Computed values

Q: What does r²SCAN give for CaNi4Al2 in P42/mnm?
A: The volume per atom is 14.1 A^3/atom.